Task: estimate the HSE06+D3 result for Rb2HfI6 in R-3, #148.
Answer: calculated band gap 3.2 eV

Q: What does LDA (VWN) give for ScTiN in P-6m2, #187 (same cell size and shape as ScZrN)?
A: The calculated band gap is 0.0 eV.

Task: estimate the HSE06 hybrid DFT result for ScCuSe2 in R-3m.
Answer: calculated band gap 2.0 eV

Task: estimate the PBEsol+DMFT result for Ni4CuAgAl6 in C2/m, #12.
Answer: calculated band gap 0.0 eV